r2SCAN predicts that interstitial O in monoclinic ZrO2 [P21/c] (net spin 0 μB at charge 0 and 1 μB at charge -1) (remark: a lower electronic state was found; one charge is never the lowest (negative U); such values missed their lab check) has a lattice relaxation energy in charge state 0, starting from the relaxed structure of charge state -1 of 2.26 eV.

r2SCAN with semicore states predicts that an In atom (bonded to 5 O at 2.05 to 2.15 Å) in a-In–Ga–Zn–O with cation ratio In:Ga:Zn = 1:3:2 (defect-free, quenched sample 8) (remark: such values missed their lab check, which had only other elements; a learned potential made the glass) has a QCC C_Q for In-115 of 318 MHz.

HSE06 predicts that interstitial-type O defect near the boundary of non-crystalline Al₂O₃ on non-crystalline InGaZn₄O₇ (0.1 Å into the amorphous Al2O3 from interface 1, bonded to 2 O at charge +2, bonded to 2 Al + 3 Zn at charge -2) (remark: one site in one model; the glass itself may hold the carrier; not converged with the cell's size; this method missed its lab check) has a defect level (+2/0) above E_V of a-InGaZn₄O₇ of 0.67 eV, a (+2/0) charge transition level below the CBM of amorphous InGaZn₄O₇ of 1.80 eV, a defect level (+2/0) above E_V of a-Al₂O₃ of 0.53 eV and a (+2/0) charge transition level below the CBM of amorphous Al₂O₃ of 4.90 eV.

PBEsol on HSE06 geometries predicts that the complex formed by an O monovacancy and a F-for-O substitution in tetragonal ZrSiO₄ (zirconium silicate) [I4₁/amd, tetragonal] (charge 0, spin 1/2, about Cs symmetry, nucleus: O with 1 Si at 1.68 Å and 2 Zr at 2.13 to 2.27 Å, 1.68 Å from the atom with the most spin, mean of 2 alike) (remark: this charge is never the stable one) has an a_iso(¹⁷O) of -1.39 MHz, a uniaxial hyperfine constant b of the oxygen-17 nucleus (A∥ = a + 2b) of -2.30 MHz, a quadrupolar coupling constant χ of oxygen-17 of -2.87 MHz and a spin density integrated over the atom's Voronoi cell of 0.018 electrons.

r2SCAN on HSE06 geometries predicts that the complex formed by a Zr-for-Al substitution and a Cl-for-O substitution in sapphire (alumina) (charge +1, spin 1/2, about C1 symmetry, nucleus: Zr with 5 O at 2.01 to 2.27 Å and 1 Cl at 2.39 Å, part of the defect and with the most spin) (remark: hardly checked against measurements for such a metal; the orbital term is left out, and may be large; the isotropic part lacks core polarization; in a test radical the isotropic part was over 25% off the all-electron value) has a ⁹¹Zr dipolar hyperfine term T (A∥ = a_iso + 2T) of 22.2 MHz.

PBEsol gives the band of the antisymmetric Si-Cl stretch of Cl bonded to Si (3 modes per cell) at the reacting site after the step O-SiMe3* + Si2Cl6 → O-Si(SiCl3)Cl2* + SiMe3Cl (earlier: SiMe3(NMe2) binds at O-H and loses NMe2 as HNMe2; SiCl3 = trichlorosilyl) on α-cristobalite SiO2(101) with 4.9 single silanols per nm² (1.6 nm² cell) (remark: the product may have lower forms) an average length of the stretching bonds of 2.043 Å.

r2SCAN ΔSCF on r2SCAN+rVV10 geometries predicts that a Mo atom (in Cl4Mo; bonded to 4 Cl, and to 2 Ag of the surface) of the adsorbed product of the step MoCl5 → MoCl4* + Cl* on Ag(111) (clean surface) (coverage 0.87 per nm²) (remark: not checked against measurements; may be in another magnetic state; the product may have lower forms; less sure for a transition metal in a compound) has a vacuum-referenced Mo 3d5/2 binding-energy shift from Mo bonded to 6 C in gas-phase molybdenum hexacarbonyl (using the adsorbate-free surface's work function) of -3.95 eV, an initial-state part of the Mo 3d5/2 shift (relative to Mo bonded to 6 C in gaseous hexacarbonylmolybdenum, after adding the adsorbate-free surface's work function) of 1.16 eV and a final-state (screening) part of the Mo 3d5/2 shift (relative to Mo bonded to 6 C in gaseous hexacarbonylmolybdenum, after adding the adsorbate-free surface's work function) of -5.11 eV.

r2SCAN predicts that a single interstitial Ag atom in a-Si₄O₅N₂ (mean over cells' lowest sites) (remark: not checked against measurements; a learned potential made the glass; charge or spin leaves the guest in some cells; inside a band) has a (2+/+) CTL above the VBM of -0.68 eV.

optB88-vdW//rev-vdW-DF2 gives the reaction Ru(CH2CHCHCH2)(PhEt)* → Ru(CH2CHCHCH)(PhEt)* + H* on Ru(0001) precovered with 10.1 H per nm² (1.59 nm² cell, PhEt: ethylbenzene) (remark: the same calculation in rev-vdW-DF2 missed its lab check on clean surfaces' barriers; an adsorbate's ring lies on the surface, and has nearly left its metal; the search may have missed a lower arrangement of the layer) an activation barrier relative to the adsorbed reactant of 0.74 eV.

HSE06 on r2SCAN geometries predicts that an O atom (bonded to 4 In; 3.94 Å from the defect) at an O vacancy with one H 2.3 Å away (charge -1; as H on metal; the missing O was bonded to 1 In and 2 Zn; the metals nearest to the vacant site are Zn at 1.5 Å, Zn at 1.6 Å, In at 1.8 Å, In at 3.0 Å and In at 3.7 Å) in a-InZnO (In:Zn = 5:1) (remark: such values missed their lab check; a learned potential made the glass; it may ionize in a larger cell; metals trap two of the electrons, and in HSE06 such forms are almost never as stable as charge +1) has a C_Q (e²qQ/h) of ¹⁷O of 2.13 MHz.

r2SCAN predicts that Zn-substituted polar orthorhombic ZrO₂ with Zn on 3.12% of cation sites and 1.56% of the O sites vacant to compensate it ((001) film at +2% biaxial strain, one quasi-random Zr31ZnO63 cell, uniform polarization reversal through the tetragonal structure) (remark: not checked against measurements; the tetragonal structure is no minimum here, so the path may pass by others) has a ΔE(reversed − initial), same dopant site occupancy of 7.2 meV per formula unit and a spontaneous polarisation along c, taken as half the switched charge of 38.2 μC/cm².

r2SCAN gives AlP (space group F-43m) doped with 7.6×10²⁰ cm⁻³ C occupying 3.12% of the P sublattice (periodic array of neutral dopants, at the undoped r2SCAN lattice, no spin-orbit coupling) (remark: not checked against measurements) a free-hole-to-acceptor ratio p/N_A of 1.